Computed values

DFT-r2SCAN run on Hf3Cu (space group P4/mmm), on the lattice of Hf3Pd finished: resistivity times mean free path, ρλ (in the basal plane) = 12.85 10⁻¹⁶ Ω m², resistivity times mean free path, ρλ (along c) = 29.28 10⁻¹⁶ Ω m²
DFT (LDA) run on AgAl (space group P4/mmm) finished: resistivity times mean free path, ρλ (in the basal plane) = 7.887 10⁻¹⁶ Ω m², resistivity times mean free path, ρλ (along c) = 7.818 10⁻¹⁶ Ω m²
DFT-PBEsol run on hexagonal SrPdSb (space group P6₃/mmc, hexagonal) finished: resistivity times mean free path, ρλ (in the basal plane) = 11.92 10⁻¹⁶ Ω m², resistivity times mean free path, ρλ (along c) = 36.33 10⁻¹⁶ Ω m², Poisson's ratio (Hill average) = 0.318, longitudinal speed of sound in a polycrystal = 3.791 km/s, transverse speed of sound in a polycrystal = 1.960 km/s, elastic Debye temperature = 219.0 K
DFT-PBEsol run on Sr2RhAuN (space group P4/mmm) finished: resistivity times mean free path, ρλ (in the basal plane) = 29.77 10⁻¹⁶ Ω m², resistivity times mean free path, ρλ (along c) = 7.589 10⁻¹⁶ Ω m², Poisson's ratio (Hill average) = 0.282, longitudinal speed of sound in a polycrystal = 4.102 km/s, transverse speed of sound in a polycrystal = 2.259 km/s, elastic Debye temperature = 270.6 K
DFT-PBEsol run on hexagonal Ti₂CuPdGa₂ (space group P-6m2, hexagonal) finished: resistivity times mean free path, ρλ (in the basal plane) = 23.55 10⁻¹⁶ Ω m², resistivity times mean free path, ρλ (along c) = 4.262 10⁻¹⁶ Ω m², Poisson's ratio (Hill average) = 0.302, longitudinal speed of sound in a polycrystal = 5.538 km/s, transverse speed of sound in a polycrystal = 2.947 km/s, elastic Debye temperature = 402.4 K
DFT-r2SCAN run on tetragonal LaYCdZn (space group P4mm, tetragonal) finished: resistivity times mean free path, ρλ (in the basal plane) = 16.94 10⁻¹⁶ Ω m², resistivity times mean free path, ρλ (along c) = 20.41 10⁻¹⁶ Ω m²
DFT-r2SCAN run on tetragonal La₂AlTe (space group P4/mmm, tetragonal) finished: resistivity times mean free path, ρλ (in the basal plane) = 25.21 10⁻¹⁶ Ω m², resistivity times mean free path, ρλ (along c) = 17.63 10⁻¹⁶ Ω m²
DFT-PBEsol run on Ti2N (space group P-3m1) finished: resistivity times mean free path, ρλ (in the basal plane) = 8.281 10⁻¹⁶ Ω m², resistivity times mean free path, ρλ (along c) = 6.774 10⁻¹⁶ Ω m²
DFT-PBEsol run on tetragonal Y₂AgGa (space group P4/mmm, tetragonal), with the lattice vectors of Y₂CuGa finished: resistivity times mean free path, ρλ (in the basal plane) = 17.09 10⁻¹⁶ Ω m², resistivity times mean free path, ρλ (along c) = 14.66 10⁻¹⁶ Ω m²
DFT-r2SCAN run on ScS (space group P-6m2) finished: resistivity times mean free path, ρλ (in the basal plane) = 8.492 10⁻¹⁶ Ω m², resistivity times mean free path, ρλ (along c) = 12.42 10⁻¹⁶ Ω m²
DFT-PBEsol run on trigonal Y₃Sb₂Se (space group P-3m1, trigonal) finished: resistivity times mean free path, ρλ (in the basal plane) = 22.79 10⁻¹⁶ Ω m², resistivity times mean free path, ρλ (along c) = 39.64 10⁻¹⁶ Ω m², Poisson's ratio (Hill average) = 0.253, longitudinal speed of sound in a polycrystal = 4.553 km/s, transverse speed of sound in a polycrystal = 2.618 km/s, elastic Debye temperature = 289.4 K
DFT-r2SCAN run on tetragonal YInCu (space group I4mm, tetragonal) finished: resistivity times mean free path, ρλ (in the basal plane) = 12.60 10⁻¹⁶ Ω m², resistivity times mean free path, ρλ (along c) = 14.47 10⁻¹⁶ Ω m²
DFT-PBEsol run on tetragonal BaPtGa₃ (space group I4mm, tetragonal) finished: resistivity times mean free path, ρλ (in the basal plane) = 10.75 10⁻¹⁶ Ω m², resistivity times mean free path, ρλ (along c) = 23.27 10⁻¹⁶ Ω m², Poisson's ratio (Hill average) = 0.312, longitudinal speed of sound in a polycrystal = 3.665 km/s, transverse speed of sound in a polycrystal = 1.916 km/s, elastic Debye temperature = 230.4 K
DFT-PBEsol run on tetragonal CuO (space group P4₂/mmc, tetragonal), +2.4% strain applied along the [001] axis finished: resistivity times mean free path, ρλ (in the basal plane) = 15.90 10⁻¹⁶ Ω m², resistivity times mean free path, ρλ (along c) = 7.822 10⁻¹⁶ Ω m², energy relative to the unstrained cell = 4.411 meV/atom, uniaxial stress, positive in tension = 5.599 GPa
DFT-r2SCAN run on rhombohedral Zr₂CSn (space group R-3m, rhombohedral) finished: resistivity times mean free path, ρλ (in the basal plane) = 9.889 10⁻¹⁶ Ω m², resistivity times mean free path, ρλ (along c) = 28.34 10⁻¹⁶ Ω m²
DFT-r2SCAN run on fluorite-type CoSi₂ (space group Fm-3m, cubic), +2% (111) biaxial strain finished: resistivity times mean free path, ρλ (in the basal plane) = 9.636 10⁻¹⁶ Ω m², resistivity times mean free path, ρλ (along c) = 9.280 10⁻¹⁶ Ω m², energy relative to the unstrained cell = 11.42 meV/atom, mean in-plane stress, positive in tension = 7.078 GPa
DFT-r2SCAN run on rhombohedral BaAuNiGa (space group R3m, rhombohedral) finished: resistivity times mean free path, ρλ (in the basal plane) = 11.21 10⁻¹⁶ Ω m², resistivity times mean free path, ρλ (along c) = 30.06 10⁻¹⁶ Ω m²
BLYP run on Nb, +0.75% strain applied along the [001] axis finished: resistivity times mean free path, ρλ (in the basal plane) = 3.991 10⁻¹⁶ Ω m², resistivity times mean free path, ρλ (along c) = 4.026 10⁻¹⁶ Ω m², energy relative to the unstrained cell = 0.332 meV/atom, uniaxial stress, positive in tension = 0.941 GPa
DFT-PBEsol run on α-Ta2C (space group P-3m1) finished: resistivity times mean free path, ρλ (in the basal plane) = 24.40 10⁻¹⁶ Ω m², resistivity times mean free path, ρλ (along c) = 19.91 10⁻¹⁶ Ω m²
mBEEF run on ZrTaC (space group R3m), on the lattice of TiTaC finished: resistivity times mean free path, ρλ (in the basal plane) = 10.81 10⁻¹⁶ Ω m², resistivity times mean free path, ρλ (along c) = 8.224 10⁻¹⁶ Ω m²
DFT-PBEsol run on Y2Cu3Zn (space group R-3m) finished: resistivity times mean free path, ρλ (in the basal plane) = 11.33 10⁻¹⁶ Ω m², resistivity times mean free path, ρλ (along c) = 11.89 10⁻¹⁶ Ω m², Poisson's ratio (Hill average) = 0.313, longitudinal speed of sound in a polycrystal = 4.504 km/s, transverse speed of sound in a polycrystal = 2.349 km/s, elastic Debye temperature = 305.4 K
DFT-PBEsol run on tetragonal TiRuRh₂ (space group P4/mmm, tetragonal), with the lattice vectors of TiRuNi₂ finished: resistivity times mean free path, ρλ (in the basal plane) = 5.132 10⁻¹⁶ Ω m², resistivity times mean free path, ρλ (along c) = 4.775 10⁻¹⁶ Ω m²
DFT-PBEsol run on tetragonal TaPd₂Cu (space group I4/mmm, tetragonal) finished: resistivity times mean free path, ρλ (in the basal plane) = 20.23 10⁻¹⁶ Ω m², resistivity times mean free path, ρλ (along c) = 22.49 10⁻¹⁶ Ω m², Poisson's ratio (Hill average) = 0.340
DFT-r2SCAN run on rhombohedral AlPtS₂ (space group R-3m, rhombohedral) finished: resistivity times mean free path, ρλ (in the basal plane) = 15.23 10⁻¹⁶ Ω m², resistivity times mean free path, ρλ (along c) = 30.56 10⁻¹⁶ Ω m²